Calculated properties

transition-state theory with Eckart tunneling on PW6B95-D3(BJ)//ωB97X-D3(BJ) run on gas-phase abstraction Ru(Me-amd)2(CO)2 + H → Ru(CH3NC(CH2)NCH3)(Me-amd)(CO)2 + H2, Me-amd: N,N'-dimethylacetamidinate (remark: not checked against measurements) finished: log10 of the high-pressure-limit rate constant (cm³ molecule⁻¹ s⁻¹) at 100 °C = -14.1, log10 of the high-pressure-limit rate constant (cm³ molecule⁻¹ s⁻¹) at 200 °C = -13.5, log10 of the high-pressure-limit rate constant (cm³ molecule⁻¹ s⁻¹) at 300 °C = -13.1, log10 of the high-pressure-limit rate constant (cm³ molecule⁻¹ s⁻¹) at 400 °C = -12.8
HSE06 ΔSCF on r2SCAN+rVV10 geometries run on dried amorphous SiO2, with strained, exposed Si and 1.4 free OH per nm², C atom (bonded to 3 H and O; one of 3 alike) of intact adsorbed Si(nPr)(OMe)3, coverage 0.69 per nm² (remark: its lab check passed, but had no case like this; one small patch, and a learned potential made the glass; the surface is metastable, as it has a lower form) finished: C 1s core-electron binding energy (CEBE) from the adsorbate-free substrate's vacuum level on a scale anchored to one measured line = 292.90 eV
transition-state theory on optB88-vdW//r2SCAN+rVV10 run on amorphous TiO2 with 4.1×10¹⁴ OH/cm², reaction O-[C4H12NSi]* + Ti(NMe2)4 → O-Ti(NMe2)3* + [C4H12NSi]NMe2* (Ti(NMe2)4 = tetrakis(dimethylamido)titanium) at a full inhibitor layer of bis(dimethylamino)dimethylsilane (bound by SiMe2(NMe2)2 + H* → SiC4H12N* + C2H7N; 2.0 per nm²), 1.46 nm² cell, gas at 10 Pa (remark: not checked against measurements; from a constrained structure, not a true saddle; one patch of a glass that a learned potential made; the true top may be higher; with estimated vibrations) finished: log10 of the forward rate constant from the adsorbed state (s⁻¹) at 250 °C = -4.7
ωB97M-V//ωB97X-D3(BJ) run on gas-phase electron–TaCl5 collision process yielding the TaCl4⁺ fragment ion, a neutral Cl atom and 2 free electrons (remark: not checked against measurements) finished: thermochemical threshold at 0 K = 10.77 eV
RPBE-D3//r2SCAN+rVV10 run on CF2 adsorbed on hydroxylated wurtzite ZnO(0001), with 5.6 bridging OH per nm², coverage 0.92 per nm², intact (remark: not checked against measurements; the slab has an unscreened polarization field; at best metastable, as a reacted form is lower in r2SCAN+rVV10; a bond of the surface opens) finished: E_ads (negative for stable adsorption) = -1.64 eV
r2SCAN+rVV10 run on Mo native oxide, modeled as a-MoO3 with 4.1 OH/nm², reaction [C2H3O2]* + HfCl4 → Cl* + [C2H3O2]HfCl3* at a full inhibitor layer of acetic acid (bound by AcOH + OH* → C2H3O2* + H2O; 4.1 per nm²), less one molecule per cell,, 1.46 nm² cell (remark: not checked against measurements; a structure isn't fully relaxed; one patch of a glass that a learned potential made; other bonds change too; the reference layer relaxed to a lower form) finished: ΔE, separated reactants → adsorbed products = -1.29 eV
rev-vdW-DF2 run on stack of two antiparallel HfS2 monolayers slipping from the AbC AcB to the AbC BaC stacking sequence, at +4% biaxial strain, sites lettered from the bottom, anions in capitals (remark: not checked against measurements) finished: cell parameter a (kept at the isolated-layer value, including the applied strain) = 3.762 angstrom, shift in the vacuum electrostatic potential step, Δ(V_above − V_below) = -5.4 mV, magnitude of ΔP_2D/2 on switching (out-of-plane dipole per unit area) = 0.024 pC/m, 2D elastic coefficient C11 for an individual layer = 65.8 N/m, 2D elastic coefficient C12 for an individual layer = 6.3 N/m
r2SCAN-D4//PBE0-D3(BJ) run on the gas-phase reaction Ta(OEt)5 + H2S → Ta(OEt)4(SH) + EtOH (remark: not checked against measurements; the saddle lies below the separated products; the barrier from the reactants' complex may be much higher) finished: enthalpy of activation at 298 K (one step, relative to separated reactants) = 1.6 kJ/mol
rev-vdW-DF2//r2SCAN+rVV10 run on model native oxide of Cu: Cu2O(100), bridging OH coverage 5.6 per nm², reaction O-H* + MoCl5 → O-MoCl4* + HCl at a full inhibitor layer of acetylacetone (enol) (bound by Hacac + OH* → C5H7O2* + H2O; 2.8 per nm²), less one molecule per cell,, 1.43 nm² cell (remark: not checked against measurements; an unconfirmed saddle) finished: transition-state energy relative to the separated reactants = -0.92 eV, activation barrier relative to the adsorbed state = 0.90 eV, ΔETS = ETS(with inhibitor) − ETS(without inhibitor), best site on each surface = 0.57 eV
r2SCAN+rVV10//rev-vdW-DF2 run on an adlayer of OH on Ir(111), 1.03 nm² cell (remark: at best metastable in rev-vdW-DF2; lies above a mixture of thinner and denser layers in rev-vdW-DF2) finished: mean reaction energy per adsorbate for forming the adlayer from H2O(g) and H2(g), at 3.9 nm⁻² = -0.09 eV, mean reaction energy per adsorbate for forming the adlayer from H2O(g) and H2(g), at 9.7 nm⁻² = -0.10 eV
transition-state theory on r2SCAN+rVV10 run on a-Si3N4 with an areal density of 4.3 per nm² for NH2 and 4.3 per nm² for NH, reaction SiMe3(NHSiMe3) → hmds* + H* (by N-H scission, opening one of the surface's Si-N bonds; SiMe3(NHSiMe3) = hexamethyldisilazane), 1.16 nm² cell, gas at 10 Pa (remark: this method missed its lab check on sticking probabilities; its edge-sharing tetrahedra may be unusually reactive; one patch of a glass that a learned potential made; the product can fall back, so it assumes a further step that takes 1 s; the saddle covers only part of the step; the slab has a lower form; with estimated vibrations) finished: lg(r_net / s⁻¹) per site, competing pathways excluded, T = 150 °C = -19.3, lg(r_net / s⁻¹) per site, competing pathways excluded, T = 250 °C = -17.3, lg(r_net / s⁻¹) per site, competing pathways excluded, T = 350 °C = -17.2, lg(r_net / s⁻¹) per site, competing pathways excluded, T = 450 °C = -17.3
harmonic transition-state theory on optB88-vdW//rev-vdW-DF2 run on reaction cyclo[CH2CH2CH2CHCHCH]* → chd* + H* on Si-terminated tetragonal WSi2(112), chd: 1,3-cyclohexadiene (remark: the same calculation in rev-vdW-DF2 missed its lab check on barriers; the barrier may be too low, as DFT didn't follow the whole path) finished: log10 of the forward rate constant in s⁻¹ at 200 °C = 5.4, log10 of the forward rate constant in s⁻¹ at 300 °C = 6.6, log10 of the forward rate constant in s⁻¹ at 400 °C = 7.5, log10 of the reverse rate constant in s⁻¹ at 300 °C, per site at unit coverages = 2.8
rev-vdW-DF2//r2SCAN+rVV10 run on 4H-SiC(0001), with one OH on each top Si atom, reaction O-H* + Hf(NMe2)4 → O-Hf(NMe2)3* + HNMe2 (first ligand exchange), 0.98 nm² cell (remark: r2SCAN+rVV10 missed its lab check on barriers; a barrierless path may exist; a lower path may exist; includes a rearrangement after desorption; on the hexagonally stacked one of this polytype's two terraces) finished: maximum uphill energy along the full pathway through desorption, from any state to any later one = 0.18 eV
r2SCAN+rVV10//rev-vdW-DF2 run on CHCHCHCHCCC(ads) on Mo(110) (remark: the same calculation in rev-vdW-DF2 missed its lab check) finished: formation energy ΔEf with respect to gaseous CH4 and H2 = 6.36 eV
ωB97M-V//ωB97X-D3(BJ) run on gas-phase dissociation StBu⁺ (rearranged) → tBu + S⁺, parent molecule: tert-butanethiyl radical (remark: not checked against measurements) finished: dissociation energy D_0 = 7.06 eV
a collision-limit estimate on CCSD(T)//PBE0-D3(BJ) run on gas-phase reaction [PbMe2]2 → 2 PbMe2 (remark: not checked against measurements; at the collision or kT/h limit) finished: log10 of an upper bound on the high-pressure rate constant in s⁻¹ at 400 °C = 13.1